Simulation summary

When HCO* on Rh(111) is calculated with rev-vdW-DF2 (remark: this method missed its lab check; some starts fell apart, so it may be short-lived), the formation energy relative to CH4(g), H2O(g) and H2(g) is 1.21 eV.
We ran rev-vdW-DF2 on the CH2C/NiSi(111) adsorption system (Ni/Si-terminated, precovered with 13.0 Si atoms nm⁻²) (slab area 1.16 × 10⁻¹⁴ cm² per cell) (remark: this method missed its lab check on clean surfaces) and found that its energy of formation from CH4(g) and H2(g) is 2.18 eV and its shift in adsorption energy vs. the clean surface (positive if weaker) is 0.30 eV.